When neutral Au_Mg in B2 MgAu (space group Pm-3m) (supercell of 32 atoms, under magnesium-rich conditions) is calculated with PET-MAD-S 1.6 (machine-learned potential), the E_form is 2.09 eV. When a neutral N vacancy (next to 1 Al and 5 Sc) in Sc3Al2N5 (space group C2/m) (30-atom cell, from the pure elements) is calculated with DFT-PBEsol, the E_form is 3.83 eV. When neutral P_Ga in Al3 Ga1 P4 (space group P-43m) (pure-element reservoirs, 32-atom supercell) is calculated with DFT-PBEsol, the E_form is 2.41 eV. We ran MACE-MPA-0+D3(BJ) (machine-learned potential) on neutral v_O (site 5 of 5) in O6 Pb2 Sn1 Ti1 (space group Amm2) (pure-element reservoirs, 30-atom supercell) and found that its E_form is 3.10 eV. We ran AM05 on neutral In_i in Ga1 In1 P2 (space group P3m1) (pure-element reservoirs, 32-atom supercell) (remark: doubtful: it includes the strain energy of another functional's geometry) and found that its E_form is 3.18 eV. We ran DFT-PBEsol on neutral v_Sn (next to 5 S and 1 Se) in a sheet of S7 Se1 Sn3 Ti1 (pure-element reservoirs, 36-atom supercell) (remark: doubtful: it includes the strain energy of another functional's geometry) and found that its E_form is 3.34 eV. We ran DFT (LDA) on neutral Si_Ge (site 3 of 3) in Ge3 Si7 (space group R3m) (supercell of 30 atoms, under silicon-rich conditions) (remark: doubtful: it includes the strain energy of another functional's geometry) and found that its E_form is 0.11 eV. We ran SCAN on neutral v_Ru in Ba3 O9 Ru2 Zr1 (space group P6_3/mmc) (pure-element reservoirs, 30-atom supercell) (remark: doubtful: it includes the strain energy of another functional's geometry) and found that its E_form is 5.11 eV. We ran PBE+D3(BJ) on a neutral S-on-Pt antisite (next to 2 S and 4 Se) in TiPt3SSe7 (space group Pm) (24-atom cell, from the pure elements) and found that its E_form is 1.81 eV. We ran DFT-PBEsol on neutral v_Si (site 1 of 4) in Ge1 N4 Si2 (space group Pm) (pure-element reservoirs, 28-atom supercell) and found that its E_form is 11.75 eV. When a neutral Mo vacancy (site 2 of 2) in WMo3N4 (space group P-6m2) (32-atom cell, from the pure elements) is calculated with DFT-PBE, the E_form is -0.33 eV. We ran DFT-PBE on neutral Li_i in rock salt LiCl (space group Fm-3m) (supercell of 54 atoms, under lithium-rich conditions) and found that its E_form is 3.15 eV. We ran DFT-PBEsol on a neutral Mg vacancy (site 1 of 4) in Ca2Mg4AsBi3 (space group P3m1) (30-atom cell, from the pure elements) and found that its E_form is 1.83 eV. When a neutral Se-on-Te antisite in W2S2SeTe (space group P3m1) (24-atom cell, from the pure elements) is calculated with rev-vdW-DF2, the E_form is -1.03 eV. We ran MACE-MPA-0+D3(BJ) (machine-learned potential) on neutral v_Te in a sheet of Al2 Se1 Te1 (pure-element reservoirs, 36-atom supercell) and found that its E_form is 1.78 eV. We ran DFT-PBE on neutral v_Ga (site 1 of 3) in As4 Ga3 In2 P1 (space group Cm) (pure-element reservoirs, 30-atom supercell) (remark: doubtful: it includes the strain energy of another functional's geometry) and found that its E_form is 2.85 eV.